Computed values

Task: estimate the r2SCAN with half a core hole result for an O atom (neighbours Ga at 1.90 Å (which has 4 O), Ga at 1.97 Å (4 O), Zn at 2.09 Å (4 O), In at 2.36 Å (5 O)) in amorphous InGaZnO4 of low density (5.53 g/cm³) (defect-free, quenched sample 8, 1 eV broadening, energy scale calibrated to ZnO's measured peak) (remark: such values missed their lab check; a learned potential made the glass).
Answer: photon energy at which the O K-edge absorption cross section first reaches 0.25 Mb 532.90 eV, intensity-weighted mean energy of the O K-edge absorption (528–548 eV) 538.89 eV, O K-edge NEXAFS peak position (1st of 2) 535.1 eV and hν at the 2nd of 2 O K-edge absorption maxima 542.0 eV